Q: What does SCAN give for trigonal In2AlSb3 (space group No. 164) (remark: doubtful: it includes the strain energy of another functional's geometry)?
A: The formation energy is 0.0 eV per atom.

Q: What does DFT-PBE give for a sheet of CdF2?
A: The electron effective mass is 0.55 electron masses.

Task: estimate the DFT-PBEsol result for trigonal Ga3P2Sb (space group No. 156) (with the lattice vectors of In3P2Sb).
Answer: shear modulus (Hill average) 27.07 GPa, Young's modulus (Hill average) 55.44 GPa, elastic constant C11 56.06 GPa, elastic constant C12 4.67 GPa, elastic constant C13 -1.39 GPa and elastic constant C33 58.83 GPa

As measured, ZnO (wurtzite, P63mc) has a Young's modulus of 124 GPa. As measured, ZnO (zincite, P63mc) has a shear modulus of 46.3 GPa (single crystal, 298 K, constant electric field).
Task: estimate the MACE-MPA-0 (machine-learned potential) result for ZnO (space group F-43m).
Answer: shear modulus (Hill average) 41.40 GPa, Young's modulus (Hill average) 112.2 GPa, elastic constant C11 157.7 GPa, elastic constant C12 115.2 GPa and elastic constant C44 64.56 GPa